HSE gives the point defect N_O in θ-Al2O3 (space group C2/m) (charge +2, spin 1/2, on the O site with 3 Al at a mean 1.83 Å, about C1 symmetry, nucleus: Al with 5 O at 1.85 to 2.01 Å and 1 N at 2.08 Å, 2.08 Å from the atom with the most spin) (remark: the isotropic part lacks core polarization) an isotropic ²⁷Al hyperfine coupling a of -14.0 MHz and an axial ²⁷Al hyperfine coupling b (A∥ = a + 2b) of 1.28 MHz.